Simulation summary

SevenNet-l3i5 (machine-learned potential) run on Ni2AgCuIn2 [P3m1] (remark: without LO-TO splitting) finished: highest-frequency Γ mode without LO–TO splitting = 190 cm^-1
r²SCAN+D3(BJ)-ATM run on In3AlAsSb3 [Pm] (remark: doubtful: the gap is so narrow that the bands may be crossed or inverted) finished: calculated band gap Eg = 0.07 eV
HSE06 run on Sn4TeSeS6 [R3m] finished: effective mass of electrons = 0.38 m_0
r²SCAN run on Ga3VO7 [R3m], +2% biaxial strain in the (11-20) plane finished: static k value = 10.2
LDA run on LiCdBi [F-43m] finished: ΔHf = -0.28 eV/atom
PBEsol run on LaCuAl2Ga [I4mm], +1.5% (001) biaxial strain finished: mean density of states in a window of roughly ±0.2 eV centred on EF = 0.299 states/eV per atom, strain energy = 3.186 meV per atom, average of the two in-plane principal stresses (tension taken as positive) = 1.881 GPa
HSE06 run on CaAlGa3O7 [P1], +1% [010] uniaxial strain finished: length of lattice vector a = 5.572 Å, b lattice parameter = 8.022 Å, unit cell dimension c = 7.930 Å, ρ_calc = 4.028 g/cm³, average distance from each atom to its closest neighbor = 1.836 Å, minimum first-shell distance around O = 1.729 Å
HSE06 run on CaZrRhAl [F-43m] finished: calculated direct band gap = 1.721 eV
r²SCAN run on Sc3YAl2N6 [P-3m1] finished: calculated band gap Eg = 0.54 eV
PBEsol run on Be2Cd3STe4 [Imm2], at 6 gigapascals (remark: doubtful) finished: static k value = 10.7
DD-RSH-CAM run on Cs2RbKF4 [P2/m] finished: calculated band gap Eg = 11.26 eV
rVV10 run on arsenious sulfide (As2S3) [Pnma], keeping the Sb2S3 lattice finished: lowest q = 0 optical phonon frequency ν_opt (minus sign if imaginary) = -91.53 cm^-1